Simulation summary

## GaSb (F-43m) with Zn replacing 1.56% of the Ga atoms (2.7×10²⁰ cm⁻³), periodic array of neutral dopants, at the undoped r2SCAN+rVV10 lattice, no spin-orbit coupling
LAK on r2SCAN geometries results
remark: the same calculation in HSE06 missed its lab check
optical band gap widening of the undoped host with the same number of holes in the rigid-band model: 0.319 eV
rigid-band optical mass of the undoped host at the same hole density: 0.310 m0
unscreened plasma energy of the undoped host in the rigid-band approximation at the same hole concentration: 1.10 eV

## β-gallium(III) oxide, substitutional Pd impurity at the Ga site (PdGa), charge +1, on the Ga site with 6 O at 1.94 to 2.07 Å, atom: Ga with 6 O at 1.91 to 2.12 Å, 3.1 Å from the defect
r²SCAN results
ground-state Bader charge of Ga: 1.99 e
Δq_Bader(Ga) relative to the pristine bulk: -0.01 e

## α-cristobalite SiO2(101) with a single-silanol density of 4.9 nm⁻², band of the bend of OH bonded to Si (mixed with the Si-O stretch of OH bonded to Si; motion of the slab's own bonds; 5 modes per cell) at the reacting site after the step O-MoOCl3* + NH3 → O-MoOCl2(NH2)* + HCl (earlier: MoOCl4 binds at O-H and loses Cl as HCl), 1.6 nm² cell
PBEsol results
remark: not checked against measurements; the product may have lower forms
infrared intensity I⊥ (per cell, field perpendicular to the surface plane): 560 km/mol

## the reaction AlH(CH3)2* → Al(CH3)2* + H* on Al/Sc-terminated Al3Sc(111) precovered with 10.3 Sc per nm², 1.16 nm² cell
rev-vdW-DF2 results
stretched Al-H bond length in the TS geometry (bond breaking): 2.15 angstrom
magnitude of the imaginary frequency at the transition state in the rigid-slab approximation: 319 cm-1
net Bader charge of the adsorbate at the transition state: -1.93 e
zero-point vibrational energy correction to the forward reaction barrier: -0.10 eV

## amorphous InZnO_x (In/Zn = 5/1), In atom (bonded to 5 O; 3.89 Å from the defect) at an O vacancy (charge +2; the missing O was bonded to 2 In and 1 Zn; nearest metals Zn at 2.3 Å, In at 2.3 Å, In at 2.5 Å, Zn at 3.0 Å and Zn at 3.1 Å)
HSE06 on r2SCAN geometries results
remark: such values missed their lab check, which had only other elements; a learned potential made the glass
quadrupole coupling constant C_Q of ¹¹⁵In: 286 MHz

## amorphous InGaZnO4 with 6.9 OH per nm², band of the umbrella of CH3 bonded to Ga (one mode per cell) at the reacting site after the step O-GaMe2* + H2O → O-GaMe(OH)* + CH4 (earlier: GaMe3 binds at O-H and loses Me as CH4), 1.2 nm² cell
PBEsol results
remark: not checked against measurements; one small patch, and a learned potential made the glass; the product may have lower forms
infrared intensity I⊥ (per cell, field perpendicular to the surface plane): 3.7 km/mol

## polar orthorhombic (Pca21) HfO2 with Sc on 12.5% of the cation sites and compensating vacancies on 3.12% of the O sites, (001) film at 0% biaxial strain, one quasi-random Hf28Sc4O62 cell, uniform polarization reversal with the polar and spacer layers swapping roles
r2SCAN+rVV10 results
volume per cation site at the transition state: 33.24 Å3
computed band gap (at the transition state): 4.31 eV

## pristine Si0.5Ge0.5(100) with buckled dimers in a p(2×2) arrangement, C atom (bonded to 3 H and Si; one of 6 alike) of intact adsorbed SiMe3(NHSiMe3), coverage 0.82 per nm²
r2SCAN+rVV10 results
remark: one random arrangement of the alloy
C–H bond length: 1.09 angstrom
C–Si bond length: 1.87 angstrom
vertical distance above the highest heavy atom of the adsorbate-free surface: 3.1 angstrom

## gas-phase abstraction ScCp2Cl + SiH3 → ScCp2 + SiH3Cl
ωB97X-D3(BJ) results
length of the reacting Sc–Cl bond in the first reactant: 2.37 angstrom
first-reactant Mayer bond order for the Sc–Cl bond that undergoes reaction: 1.00
Sc Hirshfeld charge (first reactant): 0.44 e

## monoclinic hafnia (space group P2_1/c), substitutional Be impurity at the Hf site (BeHf), charge -1, spin 1/2, about C1 symmetry, nucleus: O with 3 Hf at 2.11 to 2.24 Å and 1 O at 2.19 Å, with the most spin
DD-PBE0 on HSE06 geometries results
remark: this charge is never the stable one
a_iso(¹⁷O): -35.7 MHz
anisotropic part b of the ¹⁷O hyperfine interaction (A∥ = a_iso + 2b): -103 MHz
oxygen-17 quadrupole coupling constant (QCC): -10.6 MHz
Voronoi atomic spin population ρ: 0.651 electrons

## clean RuAl(110), surface Ru atom (bonded to 6 Al and 4 Ru, and to 2 C and Co of the adsorbate; 0.2 Å above the adsorbate-free surface's top heavy atom; one of 2 alike) beside intact adsorbed CoCp2, coverage 1.00 per nm²
r2SCAN+rVV10 results
remark: partly dissociated, with a bond stretched by over 18%; may be in another magnetic state; at best metastable, as a reacted form is lower
Ru–Co bond length to the adsorbate: 2.66 angstrom

## amorphous InGaO_x (In/Ga = 1/1), In atom (bonded to 5 O; 3.73 Å from the defect) at an O vacancy (charge +2; the missing O was bonded to 1 In and 2 Ga; nearest metals In at 2.4 Å, Ga at 2.9 Å, In at 3.3 Å, Ga at 3.4 Å and Ga at 3.5 Å)
HSE06 on r2SCAN geometries results
remark: such values missed their lab check, which had only other elements; a learned potential made the glass; includes a lasting rearrangement of the glass; the sign means little, as η is near 1
quadrupole coupling constant C_Q of ¹¹⁵In: -112 MHz